Crystal & Symmetry & Case & Method & Separation between the conduction band edge and the lowest unoccupied d level in G₀W₀ starting from HSE06 [eV] \\
\hline
GeVO$_3$ & R$\bar{3}$ & start: HSE06 & spin-polarised G₀W₀@HSE06 & 1.49 \\
Cu$_2$Cd$_3$O$_5$ & Immm & - & spin-polarised G₀W₀@HSE06 & 1.79 \\
CuHgO$_2$ & C2/m & start: HSE06 & spin-polarised G₀W₀@HSE06 & 0.55 \\
AgCO$_2$F$_2$ & P2$_1$/c & start: HSE06 & spin-polarised G₀W₀@HSE06 & 0.00 \\
Mo2O3 & R-3c & - & spin-polarised G₀W₀@HSE06 & 0.00 \\
Fe2GaVO6 & R3 & start: HSE06 & spin-polarised G₀W₀@HSE06 & 0.00 \\